When an O atom (of a hydroxyl; neighbours In at 2.08 Å (which has 4 O), In at 2.31 Å (5 O); H at 0.968 Å; 0.97 Å from the defect) at interstitial H (charge -1; as a hydroxyl; nearest metals In at 2.7 Å, In at 2.8 Å, In at 2.9 Å, In at 3.2 Å and In at 3.7 Å) in amorphous-phase In$_{2}$O$_{3}$ is calculated with LAK on r²SCAN geometries (remark: such values missed their lab check; a learned potential made the glass; metals trap two of the electrons, and in HSE06 such forms are almost never as stable as charge +1), the oxygen-17 quadrupolar coupling C_Q is -6.51 MHz and the electric field gradient asymmetry parameter is 0.51. We ran r²SCAN with semicore states on an O atom (bonded to 3 Ga at 1.88 to 1.90 Å) (the higher in coupling of 2 such) in indium gallium oxide (amorphous, 1 In per 5 Ga) (defect-free, quenched sample 7) (remark: such values missed their lab check; a learned potential made the glass) and found that its oxygen-17 quadrupolar coupling C_Q is 6.56 MHz.